Computed values

## Ba₂Ga₂Sn₃ [C2/m, #12]
r2SCAN results
unscreened Drude ħω_p: 2.56 eV
lowest unscreened intraband plasma energy over electric-field directions: 1.59 eV
energy of the lowest plasmon mode: 11.07 eV
absorptance averaged over the solar spectrum in the opaque limit: 47 %
visible light transmittance of a 10 nm film: 18 %
hyperbolic window width: 0.00 eV

## Cs₃Na₂NpCl₉ [P3̄m1, #164]
r2SCAN+U results
m(Np): 2.87 μB

## K₂NpSe₃ [C2/m, #12]
r2SCAN+rVV10 results
largest local spin moment inside an integration sphere: 3.06 μB

## ZrTaNb₄ [C2/m, #12]
r2SCAN results
orbital-resolved DOS at E_F for Zr 4d (eV⁻¹ per Zr atom): 1.45
orbital-resolved DOS at E_F for Ta 5d (eV⁻¹ per Ta atom): 1.23
orbital-resolved DOS at E_F for Nb 4d (eV⁻¹ per Nb atom): 1.33

## CaMg₁₄Sn [Amm2, #38]
r2SCAN results
formation energy: -0.04 eV atom⁻¹

## NdPt2Ge2 [I4/mmm]
r2SCAN results
real dielectric function ε_1(633 nm): -1.7
dielectric loss factor ε″ at 633 nm wavelength: 8.6

## Mg₆ZnIn₅ [P2/m, #10]
r2SCAN results
real dielectric function ε_1(633 nm): -26
dielectric loss factor ε″ at 633 nm wavelength: 36

## C₁₁H₁₄Cl₂O [P2₁, #4]
r2SCAN+rVV10 results
shortest C–H distance: 1.08 Å
shortest C–O distance: 1.23 Å
nearest-neighbour C–C distance: 1.35 Å
shortest C–Cl distance: 1.77 Å

## HfZrCS [P6₃mc, #186]
r2SCAN results
occupation n_5d per Hf atom: 2.9
occupation n_4d per Zr atom: 3.0
centre of gravity of the occupied Zr 4d states with respect to the Fermi energy: -3.69 eV
occupation n_2p per C atom: 3.3
centre of gravity of the occupied C 2p states with respect to the Fermi energy: -3.84 eV
occupation n_3p per S atom: 4.6

## B2 PuAs
r2SCAN results
Drude plasma frequency: 1.79 eV
rms Fermi velocity ⟨v_F²⟩^(1/2): 2.09 ×10⁵ m/s
electrical resistivity times electron MFP: 39.6 ×10⁻¹⁶ Ω m²

## Na₁₄Al₄O₁₃ [P2₁/c, #14]
HSE06 results
computed direct gap E_g^dir: 4.21 eV
computed E_g (with SOC): 4.14 eV

## TbB2C2 [P4/mbm]
r2SCAN results
reflectivity at 450 nm: 20 %
reflectivity at 550 nm: 21 %
reflectivity at 633 nm: 44 %
reflectivity at 650 nm: 46 %

## ErPuI₆ [R3̄, #148]
r2SCAN+rVV10 results
volume: 41.4 Å³/atom

## La₃Cu₂Ga₉ [Immm, #71]
r2SCAN results
small-sphere absorption in water over the 400–700 nm range: 13 μm²/μm³
small-sphere absorption in water over the 700–1350 nm range: 4.3 μm²/μm³

## C₇H₇NO₆Sr [P1̄, #2]
HSE06 results
computed band gap E_g: 4.77 eV

## Ni₃Ir [Imm2, #44]
r2SCAN results
occupation n_3d per Ni atom: 8.8
centre of gravity of the occupied Ni 3d states with respect to the Fermi energy: -2.22 eV
occupation n_5d per Ir atom: 8.0
centre of gravity of the occupied Ir 5d states with respect to the Fermi energy: -3.83 eV

## Ba3CaAl8 [R3m]
r2SCAN results
perceptual lightness L*: 81
CIELAB a* (+ red, − green): 1
CIELAB b*: 1
C*_ab: 2

## double perovskite NiMnIn₂O₆
r2SCAN+U results
net magnetization: 0.50 μB/atom

## Sr₂PdZn₂ [Amm2, #38]
r2SCAN results
imaginary part of the dielectric constant due to interband transitions at 0.5 eV: 66
imaginary part of the dielectric constant due to interband transitions at 0.75 eV: 42
imaginary part of the dielectric constant due to interband transitions at 1 eV: 25
imaginary part of the dielectric constant due to interband transitions at 1.25 eV: 17
imaginary part of the dielectric constant due to interband transitions at 1.5 eV: 14
imaginary part of the dielectric constant due to interband transitions at 2 eV: 8.7

## MnRhPtAl [I4̄m2, #119]
r2SCAN results
N(E_F) including spin-orbit coupling: 0.15 per eV per atom
atomisation energy per atom including spin-orbit effects: 5.19 eV atom⁻¹

## Zr₂Ni₂SnSb [I4̄2d, #122]
r2SCAN results
imaginary part of the dielectric constant due to interband transitions at 0.5 eV: 1.3
imaginary part of the dielectric constant due to interband transitions at 0.75 eV: 0.70
imaginary part of the dielectric constant due to interband transitions at 1 eV: 1.1
imaginary part of the dielectric constant due to interband transitions at 1.25 eV: 2.0
imaginary part of the dielectric constant due to interband transitions at 1.5 eV: 1.6
imaginary part of the dielectric constant due to interband transitions at 2 eV: 14

## Cr₄(P₄O₁₃)(PO₄)(P₂O₇) [P1̄, #2]
r2SCAN+U results
orbital-resolved DOS at E_F for Cr 3d (eV⁻¹ per Cr atom): 0.60
orbital-resolved DOS at E_F for P 3p (eV⁻¹ per P atom): 0.004
orbital-resolved DOS at E_F for O 2p (eV⁻¹ per O atom): 0.13

## SrVF₅ [C2/c, #15]
r2SCAN+U shifted to the HSE06 gap results
photon energy at which the direct absorption coefficient reaches 1 μm⁻¹: 6.30 eV
computed absorption onset relative to the band gap: 2.62 eV
photon energy at which the direct absorption coefficient reaches 10 μm⁻¹: 7.37 eV
direct contribution to the absorption coefficient at 589 nm: 0.00 per μm
photovoltaic efficiency limit of a 0.5 μm film from direct optical transitions: 0.1 %

## Ta4Nb5Ru [P4/mmm]
r2SCAN results
remark: metallic, and in good metals electrons carry most of the heat
K/G: 3.60
longitudinal wave speed c_L: 4.75 km s⁻¹
sound velocity v_T (shear mode): 2.14 km s⁻¹
average speed of sound: 2.41 km s⁻¹
Θ_D: 276 K
minimum lattice contribution to the thermal conductivity: 0.74 W/(m·K)